Computed values

With r²SCAN, we obtain for Sn2Zn2Sr3 [Immm, No. 71] (ε_biax = +1.5% in the (001) plane) a largest Zn–ligand distance in the first coordination shell of 2.708 angstrom and a relative change in the (001) interplanar spacing of -0.919 %.
Calculations on ZnSnMg2O4 [P2/m, No. 10] (at 4 gigapascals) with HSE yield a largest Zn–ligand distance in the first coordination shell of 2.133 angstrom and a relative volume change of -3.003 %.
Calculations on Zn3NaKO4 [Cm, No. 8] (ε_biax = +2.25% in the (001) plane) with r²SCAN yield a largest Zn–ligand distance in the first coordination shell of 2.034 angstrom and a relative change in the (001) interplanar spacing of -2.836 %.
Calculations on Zn3SeTe2 [C222, No. 21] (ε_biax = +0.75% in the (001) plane) with HSE yield a largest Zn–ligand distance in the first coordination shell of 2.693 angstrom and a relative change in the (001) interplanar spacing of -0.630 %.
With r²SCAN, we obtain for SnZnCu2SSe3 [P1, No. 1] (-1% [001] uniaxial strain) a largest Zn–ligand distance in the first coordination shell of 2.468 angstrom and a mean transverse strain ε_trans of 0.312 %.
With r²SCAN, we obtain for Zn2CuBa [Cmcm, No. 63] a largest Zn–ligand distance in the first coordination shell of 2.765 angstrom.
Calculations on ZnCd5S2Te4 [Cm, No. 8] (ε_biax = -1.5% in the (001) plane) with HSE yield a largest Zn–ligand distance in the first coordination shell of 2.344 angstrom and a relative change in the (001) interplanar spacing of 1.181 %.
Calculations on zinc antimonate [C2/m, No. 12] (at 10 gigapascals) with HSE yield a largest Zn–ligand distance in the first coordination shell of 1.940 angstrom and a relative volume change of -7.349 %.
Calculations on ZnMn3Ca4 [Pmm2, No. 25] (at 3 gigapascals) with r²SCAN yield a largest Zn–ligand distance in the first coordination shell of 2.653 angstrom and a relative volume change of -9.053 %.
Calculations on CdZnCu4Ge2S2Se6 [Cm, No. 8] (at 1.5 gigapascals) with HSE yield a largest Zn–ligand distance in the first coordination shell of 2.508 angstrom and a relative volume change of -2.280 %.
Calculations on Zn2Cd2MgO5 [P1, No. 1] with r²SCAN yield a largest Zn–ligand distance in the first coordination shell of 2.003 angstrom.